DFT results

Task: estimate the r2SCAN result for Si₁₈.₆La₁₄.₃Ti₂.₉O₆₄.₃ glass (remark: a learned potential made the glass).
Answer: static relative permittivity ε_r 13.5

Task: estimate the r2SCAN result for Si–O–N glass (35.3 at.% Si, 53.1 at.% O and 11.7 at.% N) (remark: a learned potential made the glass).
Answer: static relative permittivity ε_r 4.60

Q: What does r2SCAN give for amorphous Hf78Lu22 oxynitride with 50% N (remark: a learned potential made the glass)?
A: The static relative permittivity ε_r is 22.5.

Task: estimate the r2SCAN result for amorphous Si51Ca49 oxynitride with 26% N (remark: a learned potential made the glass).
Answer: static relative permittivity ε_r 10.4